- reaction AlI* → Al* + I* on Al-terminated γ-TiAl(110): rev-vdW-DF2 transition-state Al–I bond length for the bond being broken 3.29 Å, magnitude of the TS imaginary frequency with the slab atoms held fixed 43 cm-1, q_ads(TS), net Bader charge -0.72 e, ZPE(TS) − ZPE(reactant state) -0.02 eV